Simulation summary

Dicarbonyl(methylcyclopentadienyl)(nitrosyl)molybdenum adsorbed on methylated amorphous SiO2 with 2.8 Si-CH3/nm² and 1.4 OH/nm² (model of SiOCH) (surface cell area 1.45 nm²) was studied in optB88-vdW//r2SCAN+rVV10 (remark: not checked against measurements; one patch of a glass that a learned potential made; the slab may have a lower form), where its adsorption energy for molecular (undissociated) adsorption, negative if favorable equals -1.03 eV.